First-principles data

Crystal  Symmetry  System  Functional  Remark  Result  experimental value
Y3IrNi2Al3  P-62m  -  r²SCAN+rVV10  -  formation energy -0.69 eV/atom  -
Cd7S6Se  R3m  As substituting for S (site 2 of 6), 1 in 18  hybrid DFT (HSE06)  -  calculated widest gap near the Fermi level 1.554 eV; calculated gap between filled and empty levels 0.000 eV  -
BaRh2GeP  I4mm  -  r²SCAN+D3(BJ)-ATM+SOC  -  formation energy -1.00 eV/atom  -
ZrMnFeP2  I-4m2  Ti replacing Zr, 1 out of 5  DFT (PBEsol)  -  substitution energy 0.98 eV  -
ordered In0.8Ga0.2As0.2Sb0.8  R3m  (11-20) slab, 6.7 Å thick film  DFT (r2SCAN)  -  surface energy 0.48 J/m2  -
Sc4N2Se3  C2/m  neutral vacancy on the Sc sublattice (3-fold site), simulation box of 27 atoms  MS-PBEl  -  net spin moment of the cell 3.002 μB; largest spin moment on one atom 0.504 μB  -
Ba2Au5As3  C222  Pb replacing Au (site 4 of 4), 1 out of 15  DFT (r2SCAN)  doubtful: it includes the strain energy of another functional's geometry  substitution energy 0.48 eV  -
TlCdSbBr6  P312  (11-20) slab, 10.7 Å thick film  HISS  -  electron affinity 3.51 eV  -
Ca5Pd2  P-1  Zr replacing Ca (4-fold site), 1 out of 20  MS-PBEl  doubtful: it includes the strain energy of another functional's geometry  substitution energy 0.67 eV  -
IrRh3  Pmmm  (110) slab, 10.9 Å thick film  DFT (PBEsol)  -  work function 5.40 eV  -
Sc2CuGa2  P4/mbm  neutral Ga-on-Sc antisite defect, simulation box of 30 atoms  r²SCAN+rVV10  -  density of states within about 0.4 eV of the Fermi level 0.566 states/eV per atom  -
ScIr2NiB  P4/mmm  neutral B-on-Ni antisite, 30-atom cell, from the pure elements  hybrid DFT (HSE06)  doubtful: it includes the strain energy of another functional's geometry  formation energy 0.79 eV  -
MgCN2  P63/mmc  (11-20) slab, 6.5 Å thick film  DFT (r2SCAN)  -  electron affinity 1.79 eV  -
La2PdAgGe2  P-6m2  (11-20) slab, 8.8 Å thick film  WC  -  density of states within about 0.2 eV of the Fermi level 0.827 states/eV per atom  -
Cs2MnBr6  -  (111)-cut slab, thickness t ≈ 12 Å (ordered-cell indices), Rb substitution at the outermost Cs sites  DFT (PBEsol)  -  largest spin moment on one atom 2.957 μB  -
ordered Mg0.5Hg0.5Te  I-42d  -  rVV10  -  hole mass (harmonic mean over directions) 0.173 m_e  -
PbBiPO5  P-1  -  r²SCAN+rVV10  -  electron effective mass 0.65 m_e  -
Gd2Ti2O7 pyrochlore  -  -  M05-2X  -  calculated widest gap near the Fermi level 7.959 eV; calculated gap between filled and empty levels 7.959 eV; largest spin moment on one atom 6.975 μB  band gap = 3.5 eV (cubic pyrochlore), ordered moment = 7 μB (pyrochlore, polycrystal, for Gd, 0.8 K, on the ordered three quarters of Gd spins, intermediate phase, 160Gd-enriched, polarised neutron diffraction)
ordered ScSe0.25S0.75  Pm-3m  neutral vacancy on the Se sublattice, simulation box of 32 atoms  hybrid DFT (HSE06)  -  density of states within about 0.4 eV of the Fermi level 0.454 states/eV per atom  -
Ba2PdCuN  P4/mmm  As substituting for N, 1 in 6  sX-LDA  -  density of states within about 0.4 eV of the Fermi level 0.181 states/eV per atom  -
Mg6NiO8  Fm-3m  -  AK13  doubtful  hole mass (harmonic mean over directions) 4.910 m_e  -
HfSn2PtSe8  Cm  two-dimensional structure, number of layers: 2  DFT-LDA  -  electron affinity 5.23 eV  -
LiNbOsSn  F-43m  -  PBEsol+DMFT  -  largest lasting moment of a d shell in the paramagnet 0.000 μB; largest instantaneous moment of a d shell 1.694 μB  -
Rh2NiAl  Fm-3m  Pt substituting for Ni, 1 in 8  DFT (r2SCAN)  -  density of states within about 0.4 eV of the Fermi level 0.596 states/eV per atom; spin polarisation near the Fermi level -50.12 %; net spin moment of the cell 15.81 μB; largest spin moment on one atom 1.168 μB  -
CoSeS  P213  Te replacing S, 1 out of 8  DFT-LDA  -  density of states within about 0.4 eV of the Fermi level 0.739 states/eV per atom  -
Pt2ZnGa2  -  (100) film, about 14 Å thick (on the ordered crystal's own axes), with In for the outermost Ga  DFT (PBEsol)  -  work function 4.75 eV  -
ordered MoS0.25Se1.5Te0.25  P3m1  neutral Se interstitial, relative to the pure elements, supercell of 48 atoms  HSE06+D3(BJ)  doubtful: it includes the strain energy of another functional's geometry  formation energy 1.60 eV  -
Sr2IrPt3Al4  C222  Zn replacing Pt (4-fold site), 1 out of 9  DFT (PBEsol)  -  density of states within about 0.4 eV of the Fermi level 0.506 states/eV per atom  -
Hf4InGa  P4/mcc  neutral Hf-on-Ga antisite, 24-atom cell, from the pure elements  hybrid DFT (HSE06)  doubtful: it includes the strain energy of another functional's geometry  formation energy 2.40 eV  -
ordered Ba0.5Sr0.5MgBi2  I4mm  (100) slab, 6.9 Å thick film  DFT (r2SCAN)  -  surface energy 0.68 J/m2  -
YPd5Sn  P4/mmm  Sc substituting for Y, 12.5% Sc  r²SCAN+D3(BJ)  -  density of states within about 0.4 eV of the Fermi level 0.200 states/eV per atom  -
Cr2GaC MAX phase  P63/mmc  W replacing Cr, 1 out of 16  DFT (PBEsol)  -  density of states within about 0.4 eV of the Fermi level 0.881 states/eV per atom  -